DFT results

We ran HSE06 on Mg$_{4}$CrN$_{4}$Se (I$\bar{4}$) and found that its calculated energy gap is 2.81 eV.
We ran r²SCAN on Li$_{15}$MnO$_{7}$N (Pm) and found that its frequency of the lowest Γ-point optical mode is 89 1/cm.